* InGaSSe (P3m1), +3.6% (0001) biaxial strain: PBE+D3(BJ) lowest ω_opt(Γ) (< 0 if imaginary) 22.76 cm⁻¹
* GeSiS₂Se₂ (C2), ordered, space group C2, 50% unlike pairs: DFT-r2SCAN theoretical band gap E_g 2.12 eV